{"compound": "TaVF6", "space_group": "R-3m", "method": "r²SCAN+U shifted to the HSE06 gap", "refractive index at 589 nm (E ⊥ c)": 1.68, "refractive index at 589 nm for light polarized along c": 1.65}
{"compound": "Cs2RbAu3", "space_group": "P4/mmm", "method": "r²SCAN shifted to the HSE06 gap", "refractive index at 589 nm (E ⊥ c)": 3.08, "refractive index at 589 nm for light polarized along c": 3.17}